GeSn2N4 (#160)
functional: HSE06@PBE
calculated energy gap: 1.4 eV

Nb2Si3C3Sn2 (P3m1)
functional: optB88-vdW
remark: doubtful: it includes the strain energy of another functional's geometry
enthalpy of formation: 0.4 eV per atom

Sc2ZrN2S2 (#187), fixed In2ZrN2S2 cell
functional: MACE-MPA-0 (machine-learned potential)
remark: without LO-TO splitting
highest-frequency Γ mode without LO–TO splitting: 467 cm⁻¹

InGaAs2 (#8), +1.6% uniaxial deformation along [010]
functional: PBEsol
unit cell dimension a: 13.73 Å
unit cell dimension b: 4.214 Å
c-axis length: 7.173 Å
D_calc: 5.438 g/cc
nearest-neighbor distance averaged over all atoms: 2.503 Å
shortest As nearest-neighbour distance: 2.449 Å

nickel(II) oxide (NiO) (#131), -1% uniaxial deformation along [100]
functional: r²SCAN
calculated energy gap: 0.0 eV
experiment: unstrained NiO (NaCl type, Fm-3m): band gap = 4.0 eV

ZrTiSe4 (#10), +0.5% isotropic strain within the (100) plane
functional: PBE+D3(BJ)
maximum distance from Se to its first-shell neighbors: 2.667 Å
strain perpendicular to the (100) plane: -0.257 %

MnCo2Pd (#99)
functional: PET-OMat-S (machine-learned potential)
atomic volume: 13 Å³ per atom

Sr2HfTiO6 (#38), -0.8% isotropic strain within the (001) plane
functional: PBE
remark: doubtful
CBM effective mass: 2.32 m₀